We ran LAK ΔSCF on r2SCAN geometries on an O atom (of a hydroxyl; neighbours Zn at 1.99 Å (which has 5 O), Ga at 2.07 Å (5 O), In at 2.24 Å (6 O); H at 1.025 Å; 1.03 Å from the defect) at interstitial H (charge +1; as a hydroxyl; nearest metals Zn at 2.3 Å, In at 2.6 Å, Ga at 2.7 Å, In at 2.7 Å and In at 2.9 Å) in amorphous multicomponent oxide with In, Ga and Zn cations in a mole ratio of 4:1:1 (remark: a learned potential made the glass; includes a lasting rearrangement of the glass; without the cell's charged background, about 0.2 eV higher per unit of positive charge) and found that its O 1s core-level binding energy shift relative to the O average in the defect-free film is 0.99 eV. When 7 atomic layers of Ta-terminated rocksalt TaN(111) between CsCl-type NiAl(110) leads (listed from the bottom up, matched at 8:11:8 surface cells, strained by up to 2.4%, each crystal's close-packed rows turned from the last one's by 8° then 8°) is calculated with DFT-r2SCAN (remark: an idealized interface), the vertical distance between the facing atomic planes of TaN and the NiAl below it is 2.28 angstrom, the minimum Al-N distance at the interface between the lower NiAl and the TaN is 3.59 angstrom, the minimum Al-Ta distance at the interface between the lower NiAl and the TaN is 2.64 angstrom, the minimum Ni-N distance at the interface between the lower NiAl and the TaN is 3.43 angstrom and the minimum Ni-Ta distance at the interface between the lower NiAl and the TaN is 2.47 angstrom. When the fragmentation of adsorbed SiIOCH(CH₃)₂ into CH₃CH(CH₃)O and SiI adspecies on Si-terminated TiSi₂(111), Strukturbericht C54 is calculated with harmonic transition-state theory on r2SCAN+rVV10//rev-vdW-DF2 (remark: the same calculation in rev-vdW-DF2 missed its lab check on barriers), the lg(k_fwd/s⁻¹) at 200 °C is 3.7, the lg(k_fwd/s⁻¹) at 300 °C is 5.1, the lg(k_fwd/s⁻¹) at 400 °C is 6.1 and the log10 of the reverse reaction rate per site in s⁻¹ at unit coverages and 300 °C is 7.1. When OH⁻ attack on cluster-modeled low-k organosilicate (SiF₃-CH₃) in water with Si-C bond rupture (4 further explicit waters, etchant at 1 mol/L, associative path) is calculated with ωB97M-V/SMD//B3LYP-D4 (remark: this method missed its lab check; in ωB97M-V/SMD it lies below a neighboring minimum, so is no barrier from that side), the ΔG_TS1 referenced to the separate reactants (Si–O bond making and H transfer, T = 25 °C) is 31.8 kJ mol⁻¹. When the ligand transfer F* + SiCl4 → Cl* + SiFCl3, which hands Cl to the added Al atom (originally bonded to 5 F; already with 1 Cl in place of as many F) on AlF₃/α-AlF₃(011̄2) with one AlF₃ unit added (1.92 nm² cell) is calculated with transition-state theory on RPBE//r2SCAN+rVV10 (remark: r2SCAN+rVV10 missed its lab check on barriers; a lower path may exist; the barrier may be largely the molecule's release from another site), the log10 of the rate of passing over the activation barrier in s⁻¹ per available site, gas reactant at 1 Torr, 150 °C is -19.9, the log10 of the rate of passing over the activation barrier in s⁻¹ per available site, gas reactant at 1 Torr, 250 °C is -15.8 and the log10 of the rate of passing over the activation barrier in s⁻¹ per available site, gas reactant at 1 Torr, 350 °C is -12.9. When Sb incorporated on the P sublattice in c-BP (neutral) is calculated with DFT-HSE06, the radial distance R of the 4 nearest B atoms from Sb is 2.15 angstrom and the Sb–B stretching force constant for the 4 nearest B neighbors is 12.3 eV/Å². We ran r2SCAN with HSE06 band edges on Cu incorporated on the Y sublattice in cubic Y₂O₃ (on the 8a site with 6 O neighbours at a mean 2.28 Å) (remark: the carriers may be the host's own; a charge may not be stable; this method missed its lab check) and found that its max. stable charge state q is 2 e. When wz-AlN with a cation-site In concentration of 41.7% (stress-free, one quasi-random Al28In20N48 cell) is calculated with r2SCAN+rVV10 (remark: this method missed its lab check), the kt2 (electromechanical coupling) is 5.2 %. We ran PBE0-D3(BJ)//ωB97X-D3(BJ) on the gas-phase dissociation Ti(OEt)3 → Ti(OEt)2 + OEt (remark: not checked against measurements; a structure keeps a stray imaginary mode) and found that its bond dissociation energy (BDE) at 0 K is 4.44 eV. When Sn incorporated on the Ga sublattice next to a Ga vacancy in beta-Ga₂O₃ (charge -2, on the Ga site with 4 O at 1.84 to 1.87 Å, atom: O with 2 Ga at 1.83 to 1.93 Å and 1 Sn at 2.06 Å, 1.9 Å from the defect) is calculated with HSE06 ΔSCF on r2SCAN geometries (remark: such values missed their lab check), the oxygen 1s core-electron binding energy minus its value at the same site in the defect-free lattice is -1.00 eV and the O 1s XPS chemical shift vs. the mean of all oxygen sites in the defect-free crystal is -0.87 eV. When a Zn atom (bonded to 4 O; 3.92 Å from the defect) at an O vacancy (charge +2; the missing O was bonded to 1 In, 1 Ga and 2 Zn; nearest metals Zn at 1.7 Å, In at 2.3 Å, Ga at 2.5 Å, Zn at 3.1 Å and Zn at 3.3 Å) in amorphous multicomponent oxide with In, Ga and Zn cations in a mole ratio of 1:1:2 is calculated with DFT-r2SCAN (remark: such values missed their lab check; a learned potential made the glass; includes a lasting rearrangement of the glass), the zinc-67 quadrupolar coupling C_Q is -14.1 MHz and the electric field gradient asymmetry parameter is 0.72. We ran HSE06 on r2SCAN+rVV10 geometries on ZrO₂ (polar orthorhombic Pca2₁) doped with Mn on 3.12% of the cation sublattice and charge-balanced by vacancies on 1.56% of O sites (stress-free, one quasi-random Zr31MnO63 cell, lowest unconstrained path found for polarization reversal in 32 formula units) and found that its calculated bandgap (at the transition state) is 4.06 eV. We ran r2SCAN on r2SCAN+rVV10 geometries on a surface Cu atom (bonded to 8 Cu, and to O of the adsorbate; 0.1 Å above the adsorbate-free surface's top heavy atom) beside intact adsorbed EtOH on adsorbate-free Cu(100) (coverage 0.99 per nm²) and found that its Bader charge on Cu in the ground state is 0.17 e and its net Bader charge of the core-ionized copper atom, core-hole charge included is 0.65 e. We ran r2SCAN-D4//ωB97X-D3(BJ) on the gas-phase electron-impact dissociative ionization LaOF + e⁻ → O⁺ + LaF + 2e⁻ (remark: not checked against measurements) and found that its minimum energy thermochemically required for the reaction at 0 K is 21.04 eV. When the reaction O-H* + Ru(cymene)(chd) → O-Ru(cymene)(chd·H)* (Ru(cymene)(chd) = (1,3-cyclohexadiene)(p-cymene)ruthenium) on Cu₂O(100) with 5.6×10¹⁴ cm⁻² bridging OH (copper native oxide model) (1.43 nm² cell) is calculated with r2SCAN+rVV10 (remark: this method missed its lab check on barriers; a lower path may exist; crowded by its periodic images), the activation barrier from the adsorbed state is 1.29 eV. We ran r2SCAN+rVV10 on RuO4 adsorbed on a full inhibitor layer of ethanol (bound by EtOH → C2H5O* + ½ H2; 5.7 per nm²), less one molecule per cell, on bare Ru(0001) (1.57 nm² cell) (remark: the adsorbed precursor is ionized, so this holds only at about one per cell) and found that its closest approach of the molecule's Ru to any inhibitor H atom is 2.81 angstrom, its vertical distance of the precursor's Ru above the undisturbed layer's highest heavy atom is 0.8 angstrom and its q_Bader of the adsorbed molecule is -0.68 e. When a freestanding 1.74-nm-diameter nanowire oriented along the [100] direction of CoAl (space group Pm3̄m, #221) (60 atoms per repeat, as Al30Co30) is calculated with r2SCAN on rescaled PBEsol geometries (remark: this method missed its lab check on elements' work functions), the Φ is 4.30 eV. When gaseous RhMeF2 (name: difluoro(methyl)rhodium) is calculated with ωB97M-V//ωB97X-D3(BJ), the Rh 4d character of the orbital vacated on vertical ionization is 67 %, the F 2p character of the orbital vacated on vertical ionization is 12 %, the C 2p character of the orbital vacated on vertical ionization is 10 %, the Rh 5s character of the orbital vacated on vertical ionization is 9 % and the RMS radius of the orbital vacated by vertical ionization is 1.3 angstrom. We ran ωB97M-V//ωB97X-D3(BJ) on gaseous Bi(NMe2)2 (name: bis(dimethylamido)bismuth) and found that its Bi 6p character of the orbital vacated on vertical ionization is 75 %, its N 2p character of the orbital vacated on vertical ionization is 18 % and its RMS radius of the orbital vacated by vertical ionization is 2.0 angstrom. We ran ωB97M-V/SMD//B3LYP-D4 on Si–Ge bond oxidation in SiH(SiH₃)₂-GeH₃ (SiGe model cluster) by aqueous HO₂⁻ (3 further explicit waters, etchant at 1 mol/L, multistep oxidation) (remark: this method missed its lab check) and found that its electronic energy change on forming the reactant complex from the isolated reactants is -34.4 kJ mol⁻¹, its electronic energy of the first transition state (Si-O bond formation) relative to the separated reactants is -24.8 kJ mol⁻¹, its electronic energy of INT (adduct) relative to infinitely separated reactants is -40.9 kJ mol⁻¹, its electronic energy of the second transition state relative to the separated reactants (Ge-O forms, Si-Ge breaks, O-O breaks and H transfer) is -5.1 kJ/mol and its product complex (PC) electronic energy relative to infinitely separated reactants is -459.4 kJ mol⁻¹. We ran r2SCAN-D4/SMD//B3LYP-D4 with no outer waters on the reaction [Ca(H₂O)₉]²⁺ + C₂H₃O₂⁻ ⇌ [Ca(C₂H₃O₂)(H₂O)₆]⁺ + 3 H₂O in aqueous solution (ligand, in any protonation state: acetate) (remark: the same calculation in ωB97M-V/SMD missed its lab check; the method's mean absolute error on like measurements is 8.8 log units) and found that its log10 of the association constant at 25 °C is 8.3. When an O atom (of a hydroxyl; neighbours Zn at 2.01 Å (which has 4 O), In at 2.22 Å (6 O), In at 2.37 Å (7 O); H at 0.967 Å; 0.97 Å from the defect) at interstitial H (charge +1; as a hydroxyl; nearest metals Zn at 2.3 Å, In at 2.6 Å, In at 2.7 Å, In at 2.9 Å and In at 2.9 Å) in amorphous multicomponent oxide with In, Ga and Zn cations in a mole ratio of 2:1:1 (1 eV broadening, energy scale calibrated to ZnO's measured peak) is calculated with LAK with a full core hole on r2SCAN geometries (remark: not checked against measurements; a learned potential made the glass), the O K-edge σ_abs at peak 1 of 4 is 1.29 Mb, the oxygen K-edge photoabsorption cross section at peak 2 of 4 is 0.86 Mb, the O K-edge XANES peak cross-section (peak 3 of 4) is 0.72 Mb and the O K-edge XAS peak cross-section (peak 4 of 4) is 0.44 Mb. We ran PBEsol on r2SCAN+rVV10 geometries on boron substituting for aluminum at the 180-degree domain wall on (101̄0) in wurtzite AlN (the zigzag inversion boundary IDB*, at +4% biaxial strain across the polar axis, charge 0, one defect per 94 Å² of wall, wall moving held flat) (remark: not checked against measurements) and found that its domain-wall motion barrier without the defect, for the same wall area is 1.765 eV. We ran PBEsol ΔSCF on r2SCAN+rVV10 geometries on a Si atom (bonded to 4 H) of intact adsorbed SiH4 on 0.5 ML O(3-fold hollow)/Mo(110)-(2×1) (coverage 0.89 per nm²) (remark: not checked against measurements; at best metastable, as a reacted form is lower) and found that its Si 2p3/2 chemical shift from silicon bonded to 4 H in the free SiH₄ molecule, vacuum-referenced by adding the adsorbate-free surface's work function is -1.61 eV. When gaseous CF3CO (name: trifluoroacetyl radical) is calculated with B2GP-PLYP-D3(BJ)//ωB97X-D3(BJ), the adiabatic ionization potential is 8.60 eV and the adiabatic electron affinity Eea is 1.46 eV. We ran optB88-vdW//r2SCAN+rVV10 on MoOF4 adsorbed on a full inhibitor layer of acetylacetone (enol) (bound by Hacac → C5H7O2* + ½ H2; 3.4 per nm²) on clean TiN (100) facet (1.78 nm² cell) (remark: not checked against measurements; its electronic state is in doubt; the adsorbed precursor is ionized, so this holds only at about one per cell) and found that its molecular adsorption energy (negative if bound) is -1.66 eV. We ran r2SCAN on HSE06 geometries on F incorporated on the C sublattice in 4H-SiC (space group P6₃mc, #186) (4H polytype, charge +2, spin 1/2, on the quasi-cubic site of C, about Cs symmetry, nucleus: Si with 4 C at 1.87 to 1.91 Å, 2.88 Å from the atom with the most spin, mean of 2 alike) (remark: this charge is never the stable one) and found that its ∫(ρ↑ − ρ↓) dV over the atom's Voronoi cell is 0.016 electrons. When Zn_In near the a-Al₂O₃/bixbyite In₂O₃(001) interface (3.9 Å into the bixbyite In2O3 from interface 1) is calculated with DFT-HSE06 (remark: one site in one model; this method missed its lab check), the (+1/-1) charge-transition level measured from the valence-band top of bixbyite In₂O₃ is 0.92 eV. When Na incorporated on the Ti sublattice in cubic SrTiO₃ is calculated with DD-RSH-CAM, the shortest Na–O bond length, q = +1 is 2.09 angstrom, the off-center displacement of Na (charge state +1) is 0.02 angstrom, the shortest Na–O bond length, q = 0 is 2.02 angstrom, the off-center displacement of Na (charge state 0) is 0.22 angstrom, the shortest Na–O bond length, q = -3 is 2.15 angstrom and the off-center displacement of Na (charge state -3) is 0.00 angstrom. We ran PBE0-D3(BJ)//ωB97X-D3(BJ) on dissociative electron attachment to gas-phase CFBr₂I yielding CBr₂I⁻ + F (remark: not checked against measurements) and found that its minimum energy thermochemically required for the reaction at 0 K is 1.99 eV. When the aqueous cleavage of the Sn-O bond of Sn(OH)3-OSn(OH)2CH3 (a cluster model of a tin-oxo resist) by HF2⁻ (3 further explicit waters, etchant at 1 mol/L, an alternative to the lowest path found, a path on which the metal first binds the new group) is calculated with ωB97M-V/C-PCM//B3LYP-D4 (remark: this method missed its lab check; the metal has fewer neighbors than in many solids, so may react far more easily than its film; the metal may hold too few waters; ωB97M-V's barriers on metals are below measured ones; forms with a further bridge, which can be much lower, were left out), the effective activation Gibbs energy at 25 °C (maximum rise above the lowest preceding minimum, reactants included) is 60.3 kJ mol⁻¹. When a Mg interstitial defect in sapphire (Al₂O₃) is calculated with DD-RSH-CAM (remark: a lower state may be missing; this method missed its lab check on levels), the ZPL energy for hole capture by the +1 charge state is 8.95 eV, the reorganization energy for hole capture by the q = +1 defect is 2.68 eV, the mean energy of the phonons coupled to hole capture by a centre of charge +1 is 67 meV, the lower bound on the Huang–Rhys factor S for hole capture in charge state +1 is 39.8, the classical activation barrier to radiationless hole capture at a centre of charge +1 is 3.66 eV and the PL peak position for radiative hole capture by the +1 charge state is 6.27 eV.